## Fr4TlIBr4 in Cmcm
r2SCAN+rVV10 results
V/N: 40.5 Å³ per atom

## SnEuSr2S4 in P2/m, #10
r2SCAN results
V/N: 26.6 Å³ per atom

## ScLi3O3 in P63/mcm, #193
r2SCAN results
formation energy per atom: -2.52 eV/atom

## AgHS in P213, #198
r2SCAN results
V/N: 21.3 Å³ per atom

## Na2TiF6 in Fddd
HSE06 results
theoretical direct band gap: 6.92 eV

## Pb2K2Si2O7 in P-3m1, #164
r2SCAN results
V/N: 16.3 Å³ per atom

## Au4SiO4 in P42/nmc, #137
r2SCAN results
magnetization M: 0.00 μB per atom

## Ta2BaK2O7 in I4/mmm, #139
r2SCAN results
formation energy per atom: -2.99 eV/atom